| Crystal | Space group | System | Theory | Remark | Result |
|---|---|---|---|---|---|
| B2 VRu | Pm-3m | (110) surface, 12.6 Å film | DFT-PBEsol | - | vacuum work function 4.75 eV |
| orthorhombic AlGa4Sb3Se3 | #25 | - | HSE12s | doubtful: it includes the strain energy of another functional's geometry | enthalpy of mixing ΔH_mix from the Pmm2 end members Al5Sb3Se3 and Ga5Sb3Se3 24.02 meV per atom |